| Formula | Space group | System | Method | Result | experiment |
|---|---|---|---|---|---|
| ordered Ba0.5Sr0.5TiO3 | P4mm | - | PET-OMAD-S (machine-learned potential) | V/N 12.2 Å3/atom | - |
| In5 N2 Sb3 | Imm2 | ε_[010] = -1.6%, uniaxial | PBEsol | mean density of states in a window of roughly ±0.2 eV centred on EF 0.240 states/eV per atom; elastic strain energy 2.069 meV/atom; applied uniaxial stress (σ > 0 for tension) -1.560 GPa | - |
| arsenic monosulfide (AsS) | C2/c | 6 GPa | DSH | computed energy band gap 1.69 eV | AsS (realgar, P21/c) at ambient pressure: band gap = 2.5 eV |
| ZrIrAl | P-62m | on the lattice of ZrIrSn | r²SCAN+SOC | mean density of states in a window of roughly ±0.2 eV centred on EF 0.601 states/eV per atom | - |
| Ba1 Ca1 Fe1 O6 Sr1 | P42/mmc | - | r2SCAN | heat of formation -2.37 eV/atom | - |
| B2 N1 Sb1 | - | atomically thin sheet, in-plane εxx = εyy = +2.25% | PBE0@PBE | ionization energy 5.33 eV | - |
| In2Se5 | Cc | -3% uniaxial strain along [100] | r²SCAN+D3(BJ) | lattice parameter a 3.974 Å; unit cell dimension b 15.66 Å; c-axis lattice parameter 12.35 Å; ρ 5.411 g/cc; average nearest-neighbour interatomic distance 2.497 Å; d_min(In–first shell) 2.545 Å | - |
| F7 Pb1 Sb1 | P-1 | 4 GPa | r²SCAN+rVV10 | longest Sb bond length in the first coordination shell 1.899 Å; volume strain εV -7.339 % | - |
| Ag3 Pd5 Sn4 Zr4 | P-43m | - | LDA | mean density of states in a window of roughly ±0.4 eV centred on EF 0.362 states/eV per atom | - |
| La2Y3ScSe9 | P3m1 | - | SevenNet-0+D3(BJ) (machine-learned potential) | K0 53 GPa | - |
| naquite (iron monosilicide) | - | ε_[110] = -1.5%, uniaxial | PBEsol | elastic strain energy 3.063 meV/atom; applied uniaxial stress (σ > 0 for tension) -5.919 GPa | - |
| B2 Ta3 | P4/mbm | -4.5% biaxial strain parallel to (110) | PBEsol | computed energy band gap 0.00 eV | - |